Calculated properties

[r2SCAN] a-In20.9Zn12.3Si7.8O59.1 (remark: a learned potential made the glass): dielectric constant κ (static) = 13.2
[r2SCAN] a-Hf21.2Nb10.4O68.4 (remark: a learned potential made the glass): dielectric constant κ (static) = 18.8